When trigonal TaMo3S4Se2Te2 in No. 156 is calculated with r2SCAN+D3(BJ), the density of states within about 0.4 eV of the Fermi level is 0.318 states/eV per atom, the shear modulus (Hill average) is 31.85 GPa, the Young's modulus (Hill average) is 79.43 GPa, the elastic constant C11 is 170.9 GPa, the elastic constant C12 is 62.68 GPa and the elastic constant C13 is 10.07 GPa.
When orthorhombic PtPd2Ga in No. 69 is calculated with rMS-RPBEl, the density of states within about 0.4 eV of the Fermi level is 0.586 states/eV per atom.
We ran DFT-r2SCAN on tetragonal Y4NbV3Si4 in No. 121 (at the lattice parameters of Sc4NbV3Si4) (remark: doubtful: two programs disagree under PBEsol) and found that its density of states within about 0.4 eV of the Fermi level is 0.584 states/eV per atom.
We ran DFT-HSE06 on NbW2Mo9 in Immm (-0.75% biaxial strain in the (010) plane) and found that its density of states within about 0.4 eV of the Fermi level is 0.427 states/eV per atom, its energy relative to the unstrained cell is 2.843 meV/atom and its mean in-plane stress, positive in tension is -3.995 GPa.
When monoclinic In6P3Sb2As in No. 12 is calculated with GAM, the density of states within about 0.4 eV of the Fermi level is 0.480 states/eV per atom and the energy of mixing from In2PSb and In2PAs in the C2/m structure is 11.14 meV/atom.
When hexagonal SrMg2Ag3 in No. 191 is calculated with mBEEF, the density of states within about 0.4 eV of the Fermi level is 0.444 states/eV per atom.
When trigonal TaSi5C6 in No. 156 is calculated with mTASK, the density of states within about 0.4 eV of the Fermi level is 0.142 states/eV per atom.
We ran DFT-HSE06 on orthorhombic IrGe in No. 62 and found that its density of states within about 0.4 eV of the Fermi level is 0.380 states/eV per atom.
When tetragonal TiRuPtAl in No. 119 is calculated with DFT-r2SCAN, the density of states within about 0.4 eV of the Fermi level is 0.297 states/eV per atom and the highest zone-centre vibration of the computed cell is 388.7 cm⁻¹.
When cubic Ni2PbO4 in No. 227 is calculated with r2SCAN+rVV10, the density of states within about 0.4 eV of the Fermi level is 0.228 states/eV per atom, the spin polarisation near the Fermi level is 63.86 % and the largest spin moment on one atom is 1.634 μB.
We ran OFR2 on monoclinic Pd4CuAuSn4 in No. 12 and found that its density of states within about 0.4 eV of the Fermi level is 0.302 states/eV per atom.
When Zr3Pd5AuAl3 in Imm2 is calculated with DFT-PBEsol, the density of states within about 0.4 eV of the Fermi level is 0.550 states/eV per atom and the highest zone-centre vibration of the computed cell is 276.9 cm⁻¹.
When tetragonal Au2InBS4 in No. 82 is calculated with PBEsol+D3(BJ), the density of states within about 0.4 eV of the Fermi level is 0.126 states/eV per atom.
When orthorhombic Sr2Zn3NiSi4N2 in No. 21 is calculated with DFT (LDA), the density of states within about 0.4 eV of the Fermi level is 0.255 states/eV per atom.
We ran r2SCAN+rVV10 on trigonal Sn5Pb4Si3 in No. 156 (at the lattice parameters of Sn5Ge4Si3) and found that its density of states within about 0.4 eV of the Fermi level is 0.171 states/eV per atom.
We ran HSEsol on trigonal Pd3Mg2In in No. 164 and found that its density of states within about 0.4 eV of the Fermi level is 0.295 states/eV per atom.
When tetragonal Zr4CuGa in No. 97 is calculated with WC, the density of states within about 0.4 eV of the Fermi level is 1.092 states/eV per atom.
When WCr2O8 in P-3m1 is calculated with DFT-r2SCAN, the density of states within about 0.4 eV of the Fermi level is 0.312 states/eV per atom.
When orthorhombic NiSn2Pb2 in No. 71 is calculated with DFT-HSE06, the density of states within about 0.4 eV of the Fermi level is 0.419 states/eV per atom.
When monoclinic Zr10AgAu in No. 12 is calculated with DFT-r2SCAN, the density of states within about 0.4 eV of the Fermi level is 1.229 states/eV per atom, the shear modulus (Hill average) is 29.02 GPa, the Young's modulus (Hill average) is 79.39 GPa, the Poisson's ratio (Hill average) is 0.368, the longitudinal speed of sound in a polycrystal is 4.248 km/s and the transverse speed of sound in a polycrystal is 1.941 km/s.
We ran r2SCAN-L on orthorhombic Hf2TiV6Mn3 in No. 71 and found that its density of states within about 0.4 eV of the Fermi level is 1.040 states/eV per atom.
We ran PBEsol+SOC on rhombohedral Mn5Fe3 in No. 155 and found that its density of states within about 0.4 eV of the Fermi level is 1.639 states/eV per atom, its largest spin moment on one atom is 2.287 μB and its largest orbital moment on one atom, in size is 0.061 μB.
We ran DFT (LDA) on Zn2YSi2 in P4/mmm and found that its density of states within about 0.4 eV of the Fermi level is 0.323 states/eV per atom and its highest zone-centre vibration of the computed cell is 482.0 cm⁻¹.
When monoclinic Nb5Pb in No. 10 is calculated with WC, the density of states within about 0.4 eV of the Fermi level is 0.841 states/eV per atom.
When hexagonal Ta2NiAl3 in No. 194 (pressurized to 5 GPa) is calculated with SOGGA, the density of states within about 0.4 eV of the Fermi level is 0.430 states/eV per atom.
We ran PBEsol+SOC on orthorhombic MnFe2Al3 in No. 65 and found that its density of states within about 0.4 eV of the Fermi level is 0.707 states/eV per atom, its largest spin moment on one atom is 2.517 μB and its largest orbital moment on one atom, in size is 0.054 μB.
When hexagonal ZrNi6Si4 in No. 187 is calculated with DFT-PBEsol, the density of states within about 0.4 eV of the Fermi level is 0.499 states/eV per atom, the shear modulus (Hill average) is 87.06 GPa, the Young's modulus (Hill average) is 228.9 GPa, the elastic constant C11 is 307.1 GPa, the elastic constant C12 is 160.5 GPa and the elastic constant C13 is 147.3 GPa.
We ran DFT-r2SCAN on Fe3Zn in R-3m and found that its density of states within about 0.4 eV of the Fermi level is 0.688 states/eV per atom, its spin polarisation near the Fermi level is -69.70 % and its largest spin moment on one atom is 2.727 μB.
We ran DFT-PBEsol on rhombohedral cobalt(III) fluoride (CoF3) in No. 167 and found that its density of states within about 0.4 eV of the Fermi level is 0.879 states/eV per atom, its spin polarisation near the Fermi level is -56.50 % and its largest spin moment on one atom is 1.708 μB. In the lab, it shows an ordered moment of 4.4 μB (rhombohedral VF3 type, for Co, neutron diffraction).
We ran DFT-r2SCAN on CuAsSe in Pnma and found that its density of states within about 0.4 eV of the Fermi level is 0.128 states/eV per atom.
We ran mBEEF on L12 PtPd3 in Pm-3m and found that its density of states within about 0.4 eV of the Fermi level is 1.494 states/eV per atom.
We ran DFT-r2SCAN on TaVIr2O8 in Immm (+1% biaxial strain in the (001) plane) and found that its density of states within about 0.4 eV of the Fermi level is 0.313 states/eV per atom, its spin polarisation near the Fermi level is 28.99 %, its largest spin moment on one atom is 1.126 μB, its energy relative to the unstrained cell is 4.510 meV/atom and its mean in-plane stress, positive in tension is 6.550 GPa.